Simulation summary

Within HSE06+SOC, the junction between Zn0.4375Cd0.5625Se and Cd0.1875Mg0.8125S0.5625Se0.4375, strained to InP (001) is found to have a CBO (Cd0.1875Mg0.8125S0.5625Se0.4375 − Zn0.4375Cd0.5625Se) of 0.757 eV, a VBO (Zn0.4375Cd0.5625Se − Cd0.1875Mg0.8125S0.5625Se0.4375) of 0.881 eV, a computed Eg(Zn0.4375Cd0.5625Se) of 1.68 eV and a computed Eg(Cd0.1875Mg0.8125S0.5625Se0.4375) of 3.32 eV. Within r2SCAN+rVV10, Pt(100)/LaMg2(100), fit 4 is found to have a closest atomic contact across the interface of 2.59 Å.